Computed values

Within HSE06-D3(BJ)//r²SCAN+rVV10, the reaction Ga* + 3 F* + Hhfac(g) → GaF2(hfac)(g) + HF(g) at the added Ga atom (originally bonded to 6 F) on GaF3(01-12) carrying one additional GaF3 formula unit (2.01 nm^2 surface supercell) (remark: r2SCAN+rVV10 missed its lab check on which materials etch) is found to have an overall reaction energy, normalised to the number of atoms removed of 1.67 eV. Within r²SCAN+rVV10, tricarbonyl(trimethylenemethane)ruthenium adsorbed on a-SiO2 with an OH site density of 4.1 sites/nm² (simulation cell cross-section 1.45 nm²) (remark: one patch of a glass that a learned potential made; the reference surface relaxed to a lower form; the slab has a lower form) is found to have a closest approach of the molecule's O to any surface H atom of 2.04 angstrom and a net charge of the adsorbed molecule by Bader charge analysis of 0.04 e. gaseous TaCl2(OtBu) (name: (tert-butoxo)dichlorotantalum) was studied in ωB97M-V//ωB97X-D3(BJ) (remark: not checked against measurements; spin-contaminated), where its adiabatic electron affinity equals 0.73 eV. The reaction O-[C4H12NSi]* + AlMe2(OiPr) → O-AlMe(OiPr)* + [C4H12NSi]Me (AlMe2(OiPr) = isopropoxodimethylaluminium) at a full inhibitor layer of bis(dimethylamino)dimethylsilane (bound by SiMe2(NMe2)2 + H* → SiC4H12N* + C2H7N; 1.8 per nm²), less one molecule per cell, on a-Al2O3 with an OH site density of 7.2 sites/nm² (1.11 nm² supercell, gas pressure 10 Pa) was studied in transition-state theory on rev-vdW-DF2//r²SCAN+rVV10 (remark: not checked against measurements; from a constrained structure, not a true saddle; one patch of a glass that a learned potential made; other bonds change too; the slab has a lower form; with estimated vibrations), where its log10 of the net rate per site in s⁻¹ at 150 °C, ignoring competing reactions equals -7.6, its log10 of the net rate per site in s⁻¹ at 250 °C, ignoring competing reactions equals -3.7 and its log10 of the net rate per site in s⁻¹ at 350 °C, ignoring competing reactions equals -1.2. Within scalar-relativistic r²SCAN, an isolated pair of neutral Fe and Pb atoms (lowest electronic state found, relative to the separate atoms) (remark: not checked against measurements) is found to have an energy relative to the separated atoms at R = 0.35 Å of 7642.8 eV, an energy relative to the separated atoms at R = 0.4 Å of 5217.6 eV, an energy relative to the separated atoms at R = 0.45 Å of 3689.8 eV, an energy relative to the separated atoms at R = 0.5 Å of 2672.0 eV, an energy relative to the separated atoms at R = 0.6 Å of 1436.2 eV and an energy relative to the separated atoms at R = 0.7 Å of 802.8 eV. The Zn–vacancy pair (Zn_Si–V_Si) in silicon-I (charge -2, spin 1, about C3v symmetry, nucleus: Si with 4 Si at 2.36 to 2.37 Å, 3.99 Å from the atom with the most spin, mean of 3 alike) was studied in DD-PBE0 on HSE06 geometries (remark: the isotropic part lacks core polarization), where its ²⁹Si a_iso equals -10.2 MHz and its anisotropic ²⁹Si hyperfine constant b (A∥ = a + 2b) equals -1.50 MHz. Within GGA-PBEsol, the 8-formula-unit anatase TiO2 supercell with 5 Hf substituted for Ti (quasi-random site occupation (one cell), zero-stress geometry) (remark: the same calculation in r2SCAN+rVV10 missed its lab check; these methods wrongly put other TiO2 phases below rutile) is found to have an E − E_rutile of -55.5 meV per formula unit. Within ωB97M-V//ωB97X-D3(BJ), gaseous Hf(MeCp) (name: (methylcyclopentadienyl)hafnium) (remark: not checked against measurements; spin-contaminated) is found to have a vertical ionization energy of 5.91 eV. An O atom (neighbours Zn at 2.00 Å (which has 4 O), In at 2.09 Å (6 O), In at 2.10 Å (5 O)) in amorphous In-Ga-Zn oxide (In:Ga:Zn = 2:1:2) (defect-free, quenched sample 1, 1 eV broadening, energy scale calibrated to ZnO's measured peak) was studied in r²SCAN with a full core hole (remark: not checked against measurements; a learned potential made the glass), where its absolute height of the 1st of 3 peaks in the oxygen K-edge absorption spectrum equals 0.67 Mb, its O K-edge XANES peak height (absolute cross section, 2nd of 3 peaks) equals 0.92 Mb and its O K-edge absorption cross section at the 3rd of 3 peaks equals 0.42 Mb. gas-phase elimination of an atomic chlorine anion from WCl5⁻ to leave WCl4 was studied in ωB97M-V//ωB97X-D3(BJ) (remark: not checked against measurements), where its D(0 K) equals 2.64 eV. Randomly distributed Lu_Al substitutional defects in LuAl3 in Pm-3m, #221 (5.8 defects per 100 lattice sites, i.e. 8% of the Al sublattice) was studied in LDA on PBEsol geometries, where its density of states at the Fermi level equals 0.44 states/(eV atom). Within B2GP-PLYP-D3(BJ)//ωB97X-D3(BJ), the gas-phase bond fission of CClBr3 yielding CBr3 + Cl (remark: not checked against measurements) is found to have a bond dissociation energy (BDE) at 0 K of 2.84 eV.